{"formula": "TaW3Se7Te", "sg": "P3m1", "case": "Bi atom occupying a Te lattice site, 1 in 4", "xc": "r2SCAN", "electronic DOS in a window of about ±0.4 eV centered on the Fermi energy [states/eV per atom]": 0.174}
{"formula": "SrRh2SiAs", "sg": "I4mm", "xc": "PBEsol", "electronic DOS in a window of about ±0.4 eV centered on the Fermi energy [states/eV per atom]": 0.529}
{"formula": "Y3ScIr4", "sg": "P4/mmm", "xc": "r2SCAN", "electronic DOS in a window of about ±0.4 eV centered on the Fermi energy [states/eV per atom]": 0.359}
{"formula": "Ni6Ge2Si", "sg": "P-62m", "case": "Pt atom occupying a Ni lattice site (13-fold site), 1 in 18", "xc": "r2SCAN", "electronic DOS in a window of about ±0.4 eV centered on the Fermi energy [states/eV per atom]": 0.333}
{"formula": "Ba4TeSeI2", "sg": "Cmmm", "xc": "SG4", "electronic DOS in a window of about ±0.4 eV centered on the Fermi energy [states/eV per atom]": 0.429}
{"formula": "ordered ZnGa1.5In1.5", "sg": "C2/m", "xc": "HSE06", "electronic DOS in a window of about ±0.4 eV centered on the Fermi energy [states/eV per atom]": 0.336}
{"formula": "SnGeSi4", "sg": "P-3m1", "case": "neutral Si on the Sn site, 36-atom cell", "xc": "rev-vdW-DF2", "electronic DOS in a window of about ±0.4 eV centered on the Fermi energy [states/eV per atom]": 0.079}
{"formula": "Mg3Rh3Bi", "sg": "R-3m", "case": "neutral vacancy on the Bi sublattice, 28-atom cell", "xc": "r2SCAN", "electronic DOS in a window of about ±0.4 eV centered on the Fermi energy [states/eV per atom]": 0.289}
{"formula": "ScPt2Zn", "sg": "P63/mmc", "xc": "PBEsol", "electronic DOS in a window of about ±0.4 eV centered on the Fermi energy [states/eV per atom]": 0.415}
{"formula": "Sc12Ga2AlZn", "sg": "Imm2", "xc": "PBEsol", "electronic DOS in a window of about ±0.4 eV centered on the Fermi energy [states/eV per atom]": 1.338, "mixing energy relative to Sc6GaAl and Sc6GaZn in the P-6m2 structure [meV atom⁻¹]": 0.255}
{"formula": "L12 TiPd3", "case": "Nb atom occupying a Ti lattice site, 1 in 8", "xc": "HSE06", "remark": "doubtful", "electronic DOS in a window of about ±0.4 eV centered on the Fermi energy [states/eV per atom]": 0.661}
{"formula": "Sc3CuZn3Si2", "sg": "P31m", "case": "neutral Sc on the Zn site, 27-atom cell", "xc": "HSE06", "electronic DOS in a window of about ±0.4 eV centered on the Fermi energy [states/eV per atom]": 0.286}
{"formula": "Ir4AgCu", "sg": "Amm2", "xc": "r2SCAN+SOC", "electronic DOS in a window of about ±0.4 eV centered on the Fermi energy [states/eV per atom]": 1.101}
{"formula": "CuPAsN", "sg": "C2", "xc": "TASK", "electronic DOS in a window of about ±0.4 eV centered on the Fermi energy [states/eV per atom]": 0.034}
{"formula": "Ba2MgAu3Zn4", "sg": "P-4m2", "case": "Cd atom occupying a Mg lattice site, 1 in 4", "xc": "HISS", "electronic DOS in a window of about ±0.4 eV centered on the Fermi energy [states/eV per atom]": 0.440}
{"formula": "Heusler FeCo2Ge", "sg": "Fm-3m", "xc": "LAK", "electronic DOS in a window of about ±0.4 eV centered on the Fermi energy [states/eV per atom]": 0.168, "spin polarization around the Fermi energy [%]": 72.95, "maximum site-projected spin moment [μB]": 3.131}
{"formula": "CoAl3", "sg": "Cmcm", "case": "neutral Al on the Co site, 24-atom cell", "xc": "r2SCAN", "electronic DOS in a window of about ±0.4 eV centered on the Fermi energy [states/eV per atom]": 0.320}
{"formula": "Ni2CuAl", "sg": "I-4m2", "case": "Co atom occupying a Ni lattice site (site 1 of 2), 1 in 16", "xc": "AM05", "electronic DOS in a window of about ±0.4 eV centered on the Fermi energy [states/eV per atom]": 0.798, "spin polarization around the Fermi energy [%]": -2.62, "M_tot per cell [μB]": 0.310, "maximum site-projected spin moment [μB]": 0.239}
{"formula": "PdCu3Au", "sg": "Cm", "xc": "r2SCAN", "electronic DOS in a window of about ±0.4 eV centered on the Fermi energy [states/eV per atom]": 0.310}
{"formula": "Cu2Sb-type MnAlGe", "sg": "P4/nmm", "case": "Pb substituting for Ge, 1 in 8", "xc": "r2SCAN", "electronic DOS in a window of about ±0.4 eV centered on the Fermi energy [states/eV per atom]": 0.384, "spin polarization around the Fermi energy [%]": 20.54, "M_tot per cell [μB]": 19.48, "maximum site-projected spin moment [μB]": 2.849}
{"formula": "ordered Mo0.5W0.5Pt3Cu2", "sg": "I4/mmm", "xc": "PBEsol", "electronic DOS in a window of about ±0.4 eV centered on the Fermi energy [states/eV per atom]": 0.634, "mixing energy relative to MoPt3Cu2 and WPt3Cu2 in the P4/mmm structure [meV atom⁻¹]": -2.119}
{"formula": "Zr3V2Ge3", "sg": "P63/mcm", "case": "neutral Zr interstitial, 32-atom cell", "xc": "r2SCAN", "electronic DOS in a window of about ±0.4 eV centered on the Fermi energy [states/eV per atom]": 0.570}
{"formula": "CoPtNi2", "sg": "I4/mmm", "xc": "HSE06", "remark": "doubtful: the cell isn't fully relaxed", "electronic DOS in a window of about ±0.4 eV centered on the Fermi energy [states/eV per atom]": 0.487, "spin polarization around the Fermi energy [%]": -63.76, "maximum site-projected spin moment [μB]": 2.142}
{"formula": "ScIr2NiB", "sg": "P4/mmm", "xc": "r2SCAN+rVV10", "electronic DOS in a window of about ±0.4 eV centered on the Fermi energy [states/eV per atom]": 0.298}